compound & space group & functional & result \\
\hline
AgLiBr$_{3}$ & Cc, #9 & r2SCAN+rVV10 & ε$_{2}$ at 3 eV excluding the intraband (Drude) term 0.66; ε$_{2}$ at 5 eV excluding the intraband (Drude) term 0.91 \\
Zn$_{2}$Ag$_{4}$Mg$_{3}$ & C2/m, #12 & DFT (r2SCAN) & hyperbolic spectral bandwidth Δ(ħω) 0.00 eV; avg. Im ε$_{inter}$ for λ from 800 to 2500 nm 14 \\